| Compound | Symmetry | Case | Method | Result |
|---|---|---|---|---|
| MgNi2Al | No. 194 | - | r2SCAN | ΔE_f -0.30 eV per atom |
| Cs2HgSnTe4 | No. 121 | - | PET-OMAD-S (machine-learned potential) | volume per atom 37.7 Å³/atom |
| WHfNbO6 | No. 149 | fixed WHfTiO6 cell | PBEsol | avg. NN distance r_NN 1.985 Å; mean distance between the niobium site and the 6 closest atoms 2.038 Å |
| Mg2SeTe | No. 166 | - | PBEsol | m_h* (harmonic average over directions) 0.297 m_e; modulus of rigidity (Hill average) 37.42 GPa; Young's modulus (Voigt–Reuss–Hill average) 92.12 GPa; C11 106.1 GPa; C12 31.86 GPa |